Simulation summary

Q: What does r2SCAN give for MgCd5S5Se (P3m1)?
A: The average electron effective mass is 0.16 m0.

Task: estimate the PBEsol result for Pb$_{4}$CaO$_{5}$ (I4/m).
Answer: average electron effective mass 0.17 m0

Q: What does MN15-L give for InBiSSe2 (P3m1)?
A: The average electron effective mass is 0.31 m0.

Q: What does r2SCAN+SOC give for Ca$_{2}$TeF$_{2}$ (P$\bar{3}$m1) (-0.5% biaxial strain in the (11-20) plane)?
A: The average electron effective mass is 0.55 m0.